## Zn_6 cluster on H-terminated 4H-SiC(0001) (one H per top-layer Si atom), lowest-energy 3D or upright configuration
r2SCAN+rVV10 results
minimum Zn-Zn interatomic distance in the cluster: 2.55 Å
d_min to surface H: 2.66 Å
cluster net charge from Bader analysis: 0.09 e
net Hirshfeld spin moment of the cluster: 0.0 μ_B
cluster–substrate binding energy excluding the relaxation of the detached cluster (positive = bound): 0.64 eV